{"formula": "hydroxylated low-cristobalite SiO2(101) with 4.9 non-geminal silanols per nm²", "case": "etch step (*O)3SiF + F2(g) → (*O)2SiF2 + *OF (F2 breaking the Si-O back bond), in-plane supercell area: 1.63 nm2", "xc": "r²SCAN+rVV10", "length of the new Si-F bond in the product [Å]": 1.57, "length of the new O-F bond in the product [Å]": 1.45}
{"formula": "Cl-terminated Si(100)-(2×1) (one Cl per dimer atom)", "case": "etch step (*Si)2(*SiCl)Si• + HF(g) → (*Si)2(*SiCl)SiF + H(g) (the dangling bond taking F from HF), lateral cell size: 1.18 nm²", "xc": "r²SCAN+rVV10", "length of the new Si-F bond in the product [Å]": 1.60}
{"formula": "β-Si3N4 (0001) slab with 6.0 surface OH and 6.0 surface NH per square nanometer", "case": "etch step (*N)2(*NH)SiF + HF(g) + H2O(g) → (*N)(*NH)SiF2 + *NH + H2O(g) (HF breaking the Si-N back bond (to *N), with H2O as the proton's relay), in-plane supercell area: 1.50 nm2", "xc": "r²SCAN+rVV10", "remark": "the surface is metastable, as it has a lower form", "length of the new Si-F bond in the product [Å]": 1.60, "length of the new N-H bond in the product [Å]": 1.02}